r2SCAN+rVV10 predicts that BiAgCs₂Cl₆ double perovskite (No. 225) has a density of 4.29 g/cm³, an energy above the convex hull of competing phases of -18 meV per atom and an atomisation energy per atom of 3.16 eV per atom.

r2SCAN gives Ir₂SiS₃ (No. 4) a density of 9.11 g/cm³, an energy above the convex hull of competing phases of 11 meV per atom and an atomisation energy per atom of 5.24 eV per atom.

r2SCAN gives MnY₂H₆ (No. 225) a density of 4.77 g/cm³, an energy above the convex hull of competing phases of 78 meV per atom, an atomisation energy per atom of 3.39 eV per atom and a density of states at the Fermi energy of 0.24 per eV per atom.

r2SCAN+rVV10 predicts that Chevrel-phase Mo₃CuS₄ (No. 2) has a density of 5.91 g/cm³, an energy above the convex hull of competing phases of 29 meV per atom, an atomisation energy per atom of 5.02 eV per atom and a density of states at the Fermi energy of 0.56 per eV per atom. As measured, Mo3CuS4 (rhombohedral Chevrel phase, R-3) has a density of 5.82 g/cm³.

r2SCAN predicts that RuCoFe₂Sb₈ (No. 10) has a density of 8.34 g/cm³, an energy above the convex hull of competing phases of 75 meV per atom, an atomisation energy per atom of 3.44 eV per atom and a density of states at the Fermi energy of 0.27 per eV per atom.

r2SCAN predicts that GaCo₂Sc₂ (No. 71) has a density of 5.88 g/cm³, an energy above the convex hull of competing phases of 63 meV per atom, an atomisation energy per atom of 4.47 eV per atom and a density of states at the Fermi energy of 0.58 per eV per atom.

r2SCAN+rVV10 predicts that BaMgZr2S6 (P-31m) has a density of 3.36 g/cm³, an energy above the convex hull of competing phases of 43 meV per atom and an atomisation energy per atom of 5.36 eV per atom.

r2SCAN gives Bi₂Rh₄SbAs (No. 6) a density of 11.05 g/cm³, an energy above the convex hull of competing phases of 74 meV per atom, an atomisation energy per atom of 4.30 eV per atom and a density of states at the Fermi energy of 0.51 per eV per atom.

r2SCAN predicts that LiFeAlH6 (F-43m) has a density of 2.91 g/cm³, an energy above the convex hull of competing phases of 45 meV per atom and an atomisation energy per atom of 2.84 eV per atom.

r2SCAN+rVV10 gives Eu3Br5Cl (Imm2) a density of 5.22 g/cm³, an energy above the convex hull of competing phases of 49 meV per atom and an atomisation energy per atom of 4.15 eV per atom.

r2SCAN+rVV10 predicts that EuBa₂O₃ (No. 63) has a density of 7.03 g/cm³, an energy above the convex hull of competing phases of 55 meV per atom, an atomisation energy per atom of 5.44 eV per atom and a density of states at the Fermi energy of 0.23 per eV per atom.

r2SCAN+rVV10 gives Ti₅Se₃S₃Cl₈ (No. 143) a density of 2.90 g/cm³, an energy above the convex hull of competing phases of 27 meV per atom and an atomisation energy per atom of 4.40 eV per atom.